the gas-phase protolysis MnCp2 + HBr → MnCpBr + CpH by ωB97X-D3(BJ) → Mn-Br bond length in the first product (bond formed by the reaction) 2.35 Å, Mayer bond order between the newly bonded Mn and Br atoms in the first product 0.98, net atomic charge of Mn in the first product by Hirshfeld partitioning 0.40 e, d(H–C) of the new bond in the second product 1.11 Å, Mayer bond order between the newly bonded H and C atoms in the second product 0.92